Simulation summary

Formula; Case; Functional; Nearest-neighbor C-Mo distance (shortest) [Å]; Bader partial charge on the C solute [e]; V_Voronoi(C solute) [Å3]
interstitial C at the asymmetric 35.4° grain boundary (1 -4 1)/(-11 -4 5) (Σ27) in bcc Mo; site ranked 3 of 67 from the most stable by a learned potential, 0.79 solute atoms per nm²; r2SCAN; 2.15; -1.45; 11.2